Simulation summary

Li2O3Zr (010) [Cmmm], film thickness 9.5 Å by DFT-r2SCAN => E_vac − E_CBM 2.0 eV
AlGa2O6Sc (001) [C2/c], film thickness 7.7 Å by DFT-HSE06 => E_vac − E_CBM 3.4 eV